1. BaAg6Sb2 in No. 123: r2SCAN meta-GGA wavelength of the reflectance dip 630 nm, reflectivity at the dip wavelength 43 %
2. HfZr3 in Pmm2: r2SCAN meta-GGA wavelength of the reflectance dip 740 nm, reflectivity at the dip wavelength 59 %
3. NbNiCu in No. 187: r2SCAN meta-GGA wavelength of the reflectance dip 640 nm, reflectivity at the dip wavelength 54 %
4. ScPtCuAu in No. 119: r2SCAN meta-GGA wavelength of the reflectance dip 720 nm, reflectivity at the dip wavelength 52 %
5. Mg2TiIr3 in No. 65: r2SCAN meta-GGA wavelength of the reflectance dip 510 nm, reflectivity at the dip wavelength 48 %
6. Y3MgIr2PtZn2 in No. 38: r2SCAN meta-GGA wavelength of the reflectance dip 490 nm, reflectivity at the dip wavelength 52 %
7. CrNi2Ir in No. 119: r2SCAN meta-GGA wavelength of the reflectance dip 460 nm, reflectivity at the dip wavelength 61 %
8. CaPdP in No. 187: r2SCAN meta-GGA wavelength of the reflectance dip 660 nm, reflectivity at the dip wavelength 35 %